DFT results

DFT (r2SCAN) gives Ca<sub>2</sub>RhZn (P2<sub>1</sub>/m) a Re(ε) at 633 nm of -4.6 and an imaginary dielectric function ε<sub>2</sub>(633 nm) of 14.
DFT (r2SCAN) predicts that LaMg<sub>2</sub>Ni<sub>2</sub> (I4/mmm) has a Re(ε) at 633 nm of -6.8 and an imaginary dielectric function ε<sub>2</sub>(633 nm) of 20.